Simulation summary

[DFT (PBEsol)] ruthenium monoaluminide (space group Pm-3m, #221), Nb randomly substituted for Al, 11.8 defects per 100 lattice sites, i.e. 24% of the Al sublattice: root-mean-square displacement of the atoms from their lattice sites = 0.05 Å, largest principal strain against the perfect crystal at equal volume (in any cell, uncertain by up to 2 points) = 0.1 %
[DFT (PBEsol)] iridium (space group Fm-3m, #225), Sb randomly substituted for Ir, 2.9 defects per 100 lattice sites: root-mean-square displacement of the atoms from their lattice sites = 0.03 Å, largest principal strain against the perfect crystal at equal volume (in any cell, uncertain by up to 2 points) = 0.1 %
[DFT (PBEsol)] HfN (space group Fm-3m), randomly placed Mo atoms on Hf sites, 12.0 per 100 lattice sites, or 24% of the Hf sites: root-mean-square displacement of the atoms from their lattice sites = 0.10 Å, largest principal strain against the perfect crystal at equal volume (in any cell, uncertain by up to 2 points) = 0.4 %
[DFT (PBEsol)] IrAl (space group Pm-3m, #221), Si randomly substituted for Al, 6.1 defects per 100 lattice sites, i.e. 12% of the Al sublattice (remark: a cell changed shape, which a film might not allow): root-mean-square displacement of the atoms from their lattice sites = 0.06 Å, largest principal strain against the perfect crystal at equal volume (in any cell, uncertain by up to 2 points) = 5.7 %
[DFT (PBEsol)] wolfram (space group Im-3m, #229), Sn randomly substituted for W, 3.0 defects per 100 lattice sites: root-mean-square displacement of the atoms from their lattice sites = 0.03 Å, largest principal strain against the perfect crystal at equal volume (in any cell, uncertain by up to 2 points) = 0.1 %